crystal & space group & case & theory & ε_∞ (IPA) \\
\hline
Cd2B5O9I·H2O & P1 & gap: HSE06, wavelength: 532, thickness: 500 & PBEsol with independent particles and HSE06's gap & 3.49 \\